{"compound": "wurtzite GaN", "space_group": "P63mc", "system": "Ge on N's site, charge +2, spin 3/2, about C3v symmetry, nucleus: Ga with 4 N at 1.95 to 1.96 Å, 3.31 Å from the atom with the most spin", "method": "r2SCAN on HSE06 geometries", "⁶⁹Ga quadrupole coupling constant [MHz]": -3.79, "N↑ − N↓ in the atom's Voronoi cell [electrons]": 0.000}
{"compound": "one Co adatom on strained Cu(100) (εxx = εyy = +3%)", "method": "r2SCAN+rVV10", "remark": "this method missed its lab check on metal adatoms", "adsorption energy relative to the free atom (negative = bound) [eV]": -3.478}
{"compound": "a-In–Ga–Zn–O with cation ratio In:Ga:Zn = 10:1:1", "system": "O atom (neighbours In at 2.11 Å (which has 5 O), In at 2.15 Å (5 O), In at 2.18 Å (6 O), In at 2.35 Å (6 O)), undefected host, quenched structure no. 4, broadening width 1 eV, energies corrected to reproduce the experimental peak in ZnO", "method": "r2SCAN with a full core hole", "remark": "such values missed their lab check; a learned potential made the glass", "E_onset (O K-edge, σ = 0.25 Mb) [eV]": 531.20, "center of gravity of the O K-edge absorption from 528 to 548 eV [eV]": 538.71, "energy of the 1st of 3 peaks in the oxygen K-edge X-ray absorption spectrum [eV]": 532.8, "energy of the 2nd of 3 peaks in the O K-edge XANES [eV]": 535.2, "O K-edge absorption peak energy (3rd of 3 peaks) [eV]": 540.5}
{"compound": "BAs", "space_group": "F-43m", "system": "slip by 1/2[1-10] on (111), in the shuffle set", "method": "HSE06 on r2SCAN geometries", "remark": "not checked against measurements", "γus (normal relaxation only) [mJ/m²]": 3365}
{"compound": "β-Si3N4(0001) with 6.0 OH and 6.0 NH per nm², carrying the product of O-H* + MoOF4 → O-MoOF3* + HF", "system": "reaction MoOF3* + H2 → MoHOF2* + HF, at a gas pressure of 10 Pa, in a 1.50 nm² simulation cell", "method": "transition-state theory on optB88-vdW//r2SCAN+rVV10", "remark": "not checked against measurements; the precursor's own reaction is doubtful; the slab has a lower form", "log10 of the site-normalized net reaction rate in s⁻¹ at 150 °C, with competing channels neglected": -15.8, "log10 of the site-normalized net reaction rate in s⁻¹ at 250 °C, with competing channels neglected": -12.3, "log10 of the site-normalized net reaction rate in s⁻¹ at 350 °C, with competing channels neglected": -10.0, "log10 of the site-normalized net reaction rate in s⁻¹ at 450 °C, with competing channels neglected": -8.2}
{"compound": "amorphous oxide of In and Zn in the atomic ratio 1:5", "system": "O atom (bonded to 2 In and 1 Zn; to 2 In and 2 Zn without the defect; 1.91 Å from the defect) at an O vacancy holding two H (charge +2; as one H on metal and a hydroxyl; the missing O was bonded to 3 In; nearest metals In at 2.1 Å, In at 2.2 Å, In at 2.9 Å, Zn at 3.5 Å and In at 3.6 Å)", "method": "r2SCAN", "remark": "such values missed their lab check; a learned potential made the glass", "¹⁷O quadrupolar coupling constant C_Q [MHz]": -5.43, "asymmetry parameter η of the electric field gradient tensor": 0.82}
{"compound": "nitrogen diffusion from below toward the Al(111) surface", "system": "2.0 N/nm², subsurface (≤ 2.15 Å deep) → surface, most stable site of each", "method": "BEEF-vdW + harmonic transition-state theory on rescaled rev-vdW-DF2 geometries and vibrations", "remark": "a lower route may have been missed", "log₁₀ rate constant (s⁻¹) at 200 °C": 2.4, "log₁₀ rate constant (s⁻¹) at 300 °C": 4.3, "log₁₀ rate constant (s⁻¹) at 400 °C": 5.6}
{"compound": "monoclinic ZrO2", "space_group": "P21/c", "system": "N on O's site next to interstitial H, charge +2, at a 3-fold site of O, C1 symmetry, atom: the defect's N, with 1 H, 1 O and 2 Zr as neighbours", "method": "r2SCAN", "highest single-atom vibrational wavenumber with all other atoms frozen [1/cm]": 987, "middle principal Einstein frequency of the atom with the rest of the lattice held fixed [1/cm]": 703, "Einstein-oscillator wavenumber ν̃_E for one atom vibrating along its axis of smallest force constant in an otherwise rigid lattice [1/cm]": 526}
{"compound": "gas-phase reaction Ir(thd)(cod) + H2 → IrH(cod) + Hthd", "system": "cod: 1,5-cyclooctadiene, thd: 2,2,6,6-tetramethyl-3,5-heptanedionato", "method": "PBE0-D3(BJ)//ωB97M-V", "remark": "not checked against measurements; the saddle lies below the separated products; oxidative addition wasn't searched", "ΔH^‡ at 298 K for one step, referenced to isolated reactants [kJ mol⁻¹]": 101.3}
{"compound": "reaction WO(OH)* + H* → WO* + H2O* on Si-terminated tetragonal WSi2(112)", "method": "rev-vdW-DF2", "remark": "this method puts whole depositions too far uphill", "surface reaction energy ΔE, each adsorbate in its own cell [eV]": 1.26}
{"compound": "the gas-phase dissociative electron attachment e⁻ + TaCl5(CO) → TaCl4(CO) + Cl⁻", "method": "PBE0-D3(BJ)//ωB97X-D3(BJ)", "remark": "not checked against measurements", "0 K thermochemical limit for the reaction [eV]": -0.11}
{"compound": "gaseous IrO(OH)2", "system": "name: dihydroxooxoiridium", "method": "ωB97M-V//ωB97X-D3(BJ)", "remark": "not checked against measurements", "vertical ionization energy [eV]": 9.65, "adiabatic ionization potential [eV]": 9.33, "vertical electron affinity [eV]": 1.44}
{"compound": "cubic InAs", "space_group": "F-43m", "system": "germanium on the arsenic site (Ge_{As})", "method": "DD-RSH-CAM", "remark": "this charge state isn't settled", "distance between Ge and its nearest neighbor In in the +1 charge state [angstrom]": 2.58, "germanium displacement from the lattice site in the +1 charge state [angstrom]": 0.02}
{"compound": "gaseous IrOI2", "system": "name: diiodooxoiridium", "method": "ωB97X-D3(BJ)", "q_Hirshfeld(Ir) [e]": 0.23, "q_Hirshfeld(O) [e]": -0.17, "Hirshfeld charge q(I) per atom [e]": -0.03, "Hirshfeld Nα − Nβ for the Ir atom": 0.58, "Hirshfeld Nα − Nβ for the O atom": 0.38, "Hirshfeld spin population on each I atom": 0.02}
{"compound": "the reaction NH3* + I* → NH2* + HI* on N-terminated ε-TaN(10-11)", "method": "harmonic transition-state theory on r2SCAN+rVV10//rev-vdW-DF2", "remark": "the same calculation in rev-vdW-DF2 missed its lab check on barriers", "log10(kf/s⁻¹) at 200 °C, per site at unit coverages": -11.2, "log10(kf/s⁻¹) at 300 °C, per site at unit coverages": -7.1, "log10(kf/s⁻¹) at 400 °C, per site at unit coverages": -4.2, "log10 of the site-normalized backward rate constant in s⁻¹ at unit coverages, 300 °C": 4.4}
{"compound": "wurtzite GaN doped with 8.33% B on the cation sites", "system": "(0001) growth plane, -3% biaxial strain, disorder represented by a single quasi-random Ga44B4N48 supercell", "method": "r2SCAN+rVV10", "mass density [g cm⁻³]": 6.362, "effective polar phonon frequency perpendicular to c [1/cm]": 616, "effective polar phonon frequency along the c axis [1/cm]": 559}
{"compound": "a-In–Ga–Zn–O with cation ratio In:Ga:Zn = 1:3:2", "system": "Ga atom (bonded to 4 O; 3.17 Å from the defect) at an O vacancy holding one H (charge -1; as H on metal; the missing O was bonded to 2 In and 1 Ga; nearest metals Ga at 1.8 Å, In at 1.8 Å, In at 2.0 Å, Ga at 3.2 Å and Ga at 3.2 Å)", "method": "LAK on r2SCAN geometries", "remark": "such values missed their lab check; a learned potential made the glass; it may ionize in a larger cell; metals trap two of the electrons, and in HSE06 such forms are almost never as stable as charge +1", "⁷¹Ga C_Q [MHz]": 25.7}
{"compound": "dissociation of adsorbed RhF into adsorbed Rh and adsorbed F on Al/Rh-terminated RhAl(110)", "method": "r2SCAN+rVV10//rev-vdW-DF2", "remark": "the same calculation in rev-vdW-DF2 missed its lab check", "activation energy from the adsorbed reactant [eV]": 0.35}
{"compound": "intermetallic Y5Ru2", "space_group": "C2/c", "system": "r2SCAN-relaxed structure, b < c < a", "method": "LAK + Boltzmann transport with a constant mean free path", "remark": "the same calculation in r2SCAN missed its lab check", "direction-averaged ordinary low-field Hall coefficient RH at 295 K (negative for electrons) [×10⁻¹⁰ m³/C]": -6.46}
{"compound": "amorphous InGaZnO4 (cooled at 3 K/ps)", "system": "O atom (bonded to 2 In and 2 Zn; 2.80 Å from the defect) at an O vacancy holding two H (charge +2; as one H on metal and a hydroxyl; the missing O was bonded to 2 In, 1 Ga and 1 Zn; nearest metals Ga at 1.9 Å, Zn at 2.1 Å, In at 2.3 Å, In at 2.5 Å and Zn at 3.3 Å)", "method": "r2SCAN", "remark": "such values missed their lab check; a learned potential made the glass", "¹⁷O quadrupolar coupling constant C_Q [MHz]": -1.94, "asymmetry parameter η of the electric field gradient tensor": 0.63}
{"compound": "LaF3 surface with (0001) orientation", "system": "top La atom (originally bonded to 9 F) carrying 1 I (the surface has 1 F fewer), in-plane supercell area: 1.33 nm2", "method": "r2SCAN+rVV10", "Bader charge q of the lanthanum atom [e]": 2.34, "outward displacement of the La atom [angstrom]": 0.01, "shortest surface bond of the La atom [angstrom]": 2.41, "number of bonds still linking the La atom to the surface": 8}
{"compound": "As + In system (two neutral atoms in free space)", "system": "classical trajectories on the repulsive branch of the lowest potential curve found, In impinging on stationary As, laboratory impact energy", "method": "scalar-relativistic r2SCAN", "remark": "not checked against measurements", "nuclear stopping cross section at 253 eV [eV Å²]": 549, "nuclear stopping cross section at 760 eV [eV Å²]": 1070, "nuclear stopping cross section at 2533 eV [eV Å²]": 2000, "nuclear stopping cross section at 7598 eV [eV Å²]": 3130}
{"compound": "amorphous SiO2 with 4.1 OH per nm²", "system": "reaction O-[C3H9Si]* + Ir(acac)3 → O-Ir(acac)2* + [C3H9Si]acac (Ir(acac)3 = tris(acetylacetonato)iridium) at a full inhibitor layer of (dimethylamino)trimethylsilane (bound by SiMe3(NMe2) + H* → SiC3H9* + C2H7N; 2.8 per nm²), 1.45 nm² cell, gas at 10 Pa", "method": "transition-state theory on HSE06-D3(BJ)//r2SCAN+rVV10", "remark": "not checked against measurements; crowded by its periodic images; from a constrained structure, not a true saddle; one patch of a glass that a learned potential made; the final products' energy is unknown; the slab has a lower form; with estimated vibrations", "log10 of the site-normalized net reaction rate in s⁻¹ at 150 °C, with competing channels neglected": -58.8, "log10 of the site-normalized net reaction rate in s⁻¹ at 250 °C, with competing channels neglected": -48.4, "log10 of the site-normalized net reaction rate in s⁻¹ at 350 °C, with competing channels neglected": -41.4}
{"compound": "reaction [Zn(H2O)6]²⁺ + C5H7O2⁻ ⇌ [Zn(C5H7O2)(H2O)4]⁺ + 2 H2O in aqueous solution", "system": "ligand, in any protonation state: acetylacetonate", "method": "r2SCAN-D4/SMD//B3LYP-D4 with no outer waters", "remark": "the same calculation in ωB97M-V/SMD missed its lab check; the method's mean absolute error on like measurements is 8.8 log units", "common logarithm of the equilibrium binding constant at 25 °C": 13.8}